First-principles data

crystal  symmetry  case  functional  remark  result
monoclinic hafnium dioxide  P21/c  B on the Hf site (B_Hf), charge -1, C1 symmetry, local vibrational mode: the 2nd highest of 3  r2SCAN  its lab check passed, but had no case like this  harmonic frequency ω 1139 cm-1; harmonic local-mode frequency with boron-10 substituted for the defect's boron-11 atom 1177 cm-1
4H-carborundum  P63mc  C-Si pair (C_i–Si_C), 4H polytype, charge 0, C1 symmetry, local vibrational mode: the 2nd highest of 3  PBEsol at r2SCAN's lattice  may lie within the host's longitudinal optical band  harmonic frequency ω 979 cm-1
gaseous CrO(OH)⁺  -  triplet, cation of: hydroxooxochromium  ωB97X-D3(BJ)  -  harmonic vibrational wavenumber (mode 1 of 6, in increasing order) 196 cm-1; harmonic vibrational wavenumber (mode 2 of 6, in increasing order) 517 cm-1; harmonic vibrational wavenumber (mode 3 of 6, in increasing order) 593 cm-1; harmonic vibrational wavenumber (mode 4 of 6, in increasing order) 871 cm-1; harmonic vibrational wavenumber (mode 5 of 6, in increasing order) 1192 cm-1; harmonic vibrational wavenumber (mode 6 of 6, in increasing order) 3821 cm-1
Ge(100)-(2×1):H,OH (one of each per dimer, OH at the same end of every dimer in a row)  -  band of the O-H stretch of weakly hydrogen-bonded OH bonded to Ge (2 modes per cell) at the reacting site after the step O-H* + SiMe3(NMe2) → O-SiMe3* + HNMe2, 1.3 nm² cell  rev-vdW-DF2  the product may have lower forms  intensity-weighted band centre (harmonic) 3492 cm-1
NH2/H-terminated AlN(10-10) (one NH2 on each surface Al, one H on each surface N)  -  loss peak (mostly the scissor of NH2 bonded to Al) in the infrared difference spectrum (after less before, reacting groups only, field normal to the surface, 20 cm-1 line width) of the step N-H* + SiMe3(NMe2) → N-SiMe3* + HNMe2, 0.9 nm² cell  r2SCAN+rVV10  the product may have lower forms  harmonic frequency ω 1563 cm-1
ZrSiO4  I41/amd  F on O's site next to interstitial H, charge -1, C1 symmetry, local vibrational mode: the 4th highest of 4, in a phonon gap  r2SCAN  its lab check passed, but had no case like this; a nearby empty level may soften the modes too much  harmonic frequency ω 782 cm-1
gaseous [(CuH)2]⁺  -  doublet, rearranged, cation of: copper monohydride dimer  ωB97X-D3(BJ)  -  harmonic vibrational wavenumber (mode 1 of 6, in increasing order) 253 cm-1; harmonic vibrational wavenumber (mode 2 of 6, in increasing order) 433 cm-1; harmonic vibrational wavenumber (mode 3 of 6, in increasing order) 922 cm-1; harmonic vibrational wavenumber (mode 4 of 6, in increasing order) 953 cm-1; harmonic vibrational wavenumber (mode 5 of 6, in increasing order) 1212 cm-1; harmonic vibrational wavenumber (mode 6 of 6, in increasing order) 1462 cm-1
gaseous V(O)H⁺  -  doublet, cation of: hydridooxovanadium  ωB97X-D3(BJ)  -  harmonic vibrational wavenumber (mode 1 of 3, in increasing order) 648 cm-1; harmonic vibrational wavenumber (mode 2 of 3, in increasing order) 1234 cm-1; harmonic vibrational wavenumber (mode 3 of 3, in increasing order) 1977 cm-1
wurtzite gallium mononitride  P63mc  Si on the Ga site (Si_Ga), charge +1, C3v symmetry, local vibrational mode: the 2nd highest of 5, mostly of atoms other than the defect's Si  PBEsol at r2SCAN's lattice  may lie within the host's longitudinal optical band  harmonic frequency ω 749 cm-1
α-cristobalite SiO2(101) with 4.9 single silanols per nm²  -  band of the O-H stretch of OH bonded to Mo (one mode per cell) at the reacting site after the step O-MoCl4* + H2O + H2O → O-MoCl3(OH)* + HCl + H2O (earlier: MoCl5 binds at O-H and loses Cl as HCl), 1.6 nm² cell  rev-vdW-DF2  such values missed their lab check in r2SCAN+rVV10; the product may have lower forms  harmonic frequency ω 3545 cm-1
diamond cubic elemental silicon  Fd-3m  C in an interstitial position (C_i), charge +1, C2v symmetry, local vibrational mode: the 2nd highest of 2  HSE06 at r2SCAN's lattice  -  ω_harm (64-site cell) 863 cm-1
zinc-blende indium monophosphide  F-43m  H in an interstitial position (H_i), charge +1, C3v symmetry, local vibrational mode: the 2nd highest of 4 found about its light atoms, a bend or wag of H across its bond to P, 2-fold degenerate  HSE06 at r2SCAN's lattice  further local modes may be missing  harmonic wavenumber for a supercell of 64 lattice sites with single-k-point sampling 421 cm-1